[PBEsol] Pb4Te3Se (space group Pm-3m): cell volume per atom = 32.2 Å³ per atom
[PBEsol] NiH (space group Fm-3m): electrical resistivity at 300 K = 4.2 uOhm cm